{"formula": "hcp hafnium", "sg": "P63/mmc", "case": "+1% biaxial strain in the (10-10) plane", "xc": "optB88-vdW", "density of states N(E) averaged over approximately EF ± 0.2 eV [states/eV per atom]": 0.844, "mean carrier speed at the Fermi energy [10⁵ m/s]": 3.792, "total energy per atom referenced to zero strain [meV atom⁻¹]": 3.026, "average in-plane stress (tensile positive) [GPa]": 2.160}
{"formula": "Cd2HfSnO6", "sg": "R3", "xc": "MACE-MPA-0 (machine-learned potential)", "bulk modulus B0 [GPa]": 162}
{"formula": "Ru2PtNi", "sg": "Cmmm", "case": "+0.8% biaxial strain in the (100) plane", "xc": "vdW-DF3-opt2", "density of states N(E) averaged over approximately EF ± 0.2 eV [states/eV per atom]": 1.522, "mean carrier speed at the Fermi energy [10⁵ m/s]": 3.495, "total energy per atom referenced to zero strain [meV atom⁻¹]": 2.216, "average in-plane stress (tensile positive) [GPa]": 3.424}
{"formula": "ZnGa2S2Te2", "sg": "C2", "xc": "HISS", "calculated band gap Eg [eV]": 2.14}
{"formula": "Nb3Au", "sg": "Pm-3n", "xc": "r2SCAN+SOC", "density of states N(E) averaged over approximately EF ± 0.2 eV [states/eV per atom]": 1.390}
{"formula": "MgY2HfO6", "sg": "R3", "xc": "DFT (PBEsol)", "heat of formation [eV per atom]": -3.41}
{"formula": "YIn3O6", "sg": "R3", "xc": "hybrid DFT (HSE06)", "volume [A^3/atom]": 13.1}
{"formula": "kesterite CZTS", "case": "+3% uniaxial strain along [001]", "xc": "HSE12s", "calculated minimum direct energy gap [eV]": 1.722, "total energy per atom referenced to zero strain [meV atom⁻¹]": 3.011, "longitudinal stress in uniaxial tension (+) or compression (−) [GPa]": 1.636}
{"formula": "BaAuSi3", "sg": "I4mm", "xc": "MACE-MPA-0 (machine-learned potential)", "bulk modulus B0 [GPa]": 73}
{"formula": "MgLa2N2", "sg": "I4/mmm", "xc": "hybrid DFT (HSE06)", "density of states N(E) averaged over approximately EF ± 0.2 eV [states/eV per atom]": 0.277}
{"formula": "Ag2GaAlSe4", "sg": "I-42m", "xc": "DFT (r2SCAN)", "ρ_calc [g/cm³]": 5.279, "mean nearest-neighbour (NN) spacing [Å]": 2.475, "lattice parameter along the a axis [Å]": 5.579, "lattice parameter c [Å]": 12.70, "average of the 4 shortest interatomic distances from the Ag site [Å]": 2.645}
{"formula": "Ga3AlN2Sb2", "sg": "Cmm2", "xc": "revTPSS", "remark": "doubtful: it includes the strain energy of another functional's geometry", "heat of formation [eV per atom]": -0.01}
{"formula": "ZrRuZn", "sg": "P-62m", "xc": "DFT (PBEsol)", "bulk modulus B0 [GPa]": 162}
{"formula": "TaNbAsP", "sg": "Pmm2", "case": "-3% biaxial strain in the (001) plane", "xc": "DFT (PBEsol)", "lowest Γ-point phonon frequency excluding acoustic modes (imaginary reported as negative) [cm⁻¹]": 66.44}
{"formula": "RbAlBr6", "sg": "P1", "xc": "DFT (r2SCAN)", "heat of formation [eV per atom]": -1.33}
{"formula": "LaCo2Si", "sg": "R-3m", "xc": "HISS", "calculated band gap Eg [eV]": 0.00}